Simulation summary

- InGaZnO4 in the amorphous phase, O atom (bonded to 2 In, 1 Ga and 1 Zn; 2.47 Å from the defect) at interstitial H (charge -1; as H on metal; nearest metals Ga at 1.8 Å, In at 2.0 Å, Ga at 2.9 Å, In at 2.9 Å and In at 3.0 Å): r2SCAN (remark: not checked against measurements; a learned potential made the glass; usually not the lowest form at this charge; without the cell's charged background, about 0.2 eV higher per unit of positive charge; with the core hole its sign may differ) initial-state O 1s core-level shift (CLS) from the mean O binding energy in the defect-free film 0.04 eV, initial-state ΔBE(O 1s) vs. the same atom without the defect -0.20 eV
- alpha-quartz SiO2 (P3221, no. 154), defect pair of a carbon-for-oxygen substitution and a magnesium-for-silicon substitution, charge -1, spin 1/2, about C1 symmetry, nucleus: O with 1 C at 1.40 Å and 1 Si at 1.60 Å, 1.4 Å from the atom with the most spin: PBEsol on HSE06 geometries isotropic hyperfine parameter a for ¹⁷O -4.45 MHz, b(¹⁷O) in A∥ = a + 2b -17.9 MHz, ¹⁷O quadrupolar coupling constant CQ -9.09 MHz, atomic spin population (Voronoi partitioning) 0.107 electrons